Ni12Ga3Al in P4/mmm by r²SCAN -> m(Al) -0.03 μ_B
CsUPuO6 in Imma, no. 74 by r²SCAN+U -> m(Pu) 2.76 μ_B
LuCoI in P-3m1, no. 164 by r²SCAN+rVV10 -> m(Lu) -0.12 μ_B, m(Co) 1.57 μ_B
La5CuPb3 in P6_3/mcm, no. 193 by r²SCAN -> m(Cu) 0.05 μ_B, m(Pb) -0.05 μ_B
Cs2RbNpCl6 in P2_1/c, no. 14 by r²SCAN+rVV10 -> m(Np) 3.68 μ_B
Ni4PdPt3 in P4/mmm, no. 123 by r²SCAN -> m(Pd) 0.29 μ_B
ZnPt2O6 in P-31m, no. 162 by r²SCAN -> m(Pt) 0.25 μ_B, m(O) 0.22 μ_B
CeSCl in Pbca, no. 61 by r²SCAN+rVV10 -> m(Ce) 0.99 μ_B
Ti5B2Bi in I4/mcm, no. 140 by r²SCAN -> m(B) -0.04 μ_B
Ti5Fe4Pt in P4/mmm by r²SCAN -> m(Pt) 0.05 μ_B
RbKMnF6 in F-43m, no. 216 by r²SCAN+U -> m(Mn) 2.50 μ_B
FeV2Se4 in Cm, no. 8 by r²SCAN -> m(Fe) 3.47 μ_B